First-principles data

compound; space group; theory; computed band gap [eV]
Sr3La3AgCo7O21; R3, no. 146; r2SCAN; 0.00